Computed values

According to r²SCAN, a neutral oxygen-site vacancy in orthorhombic copper niobate (Pbcn, orthorhombic) (in the oxygen-rich limit) has a defect formation energy of 3.36 eV.
At the r²SCAN level, tetragonal La2Zr2O5S2 (I4/mmm, tetragonal) shows a net spin moment of 0.00 Bohr magnetons per atom.
At the r²SCAN level, monoclinic lead pyroarsenate (C2, monoclinic) shows an E_form of -1.39 eV per atom.
According to r²SCAN, Sc2Te (P4/nmm) has an E_surf for the lowest-energy termination of the most easily formed face of 0.31 J/m^2 and a work function of the most stable termination of the lowest-energy surface of 3.73 eV.
At the r²SCAN level, the (110) surface of YPd2Sn (Fm-3m) shows a γ_surf of 1.05 J/m^2.
At the r²SCAN level, monoclinic SmTiO2N (Pc, monoclinic) shows an incompressibility of 187 GPa.
According to r²SCAN, Y6Mg23H (Fm-3m) has an E_form of -0.09 eV per atom.
At the r²SCAN level, cubic Ag3TaS4 (P-43m, cubic) (elements: metals) shows a lowest antisite pair formation energy of 3.32 eV.
According to r2SCAN+rVV10, a tetragonal Pd4Pt5Bi(116) slab (I4/mmm, tetragonal) has a γ_surf of 1.84 J/m^2.
According to r²SCAN, a monoclinic Ho3CoI3(001) slab (P21/m, monoclinic) has a r2SCAN molecular adsorption energy of H2 of -0.06 eV.
According to r²SCAN, tetragonal ThSiC2 (I-42d, tetragonal) has a volume per atom of 14.0 Å³/atom.
According to r²SCAN, tetragonal B2CS (I-42d, tetragonal) has an E_form of -0.23 eV per atom.
According to r2SCAN+rVV10, tetragonal Ba2La8Al2Sb2O3 (P4/mmm, tetragonal) has a calculated density of 6.03 g cm⁻³, an energy relative to the most stable decomposition products of 17 meV per atom and an electronic density of states at the Fermi level N(EF) of 0.55 per eV per atom.
According to r²SCAN, the (010) surface of TiIrO4 (Cmmm) has a γ_surf of 1.05 J/m^2.
At the r²SCAN level, orthorhombic Al2HfO5 (Pbam, orthorhombic) shows a volume per atom of 9.6 Å³/atom.
According to r²SCAN, trigonal Cu3Zn2Al (P-3m1, trigonal) has a rigidity modulus of 49 GPa and a modulus of elasticity of 131 GPa.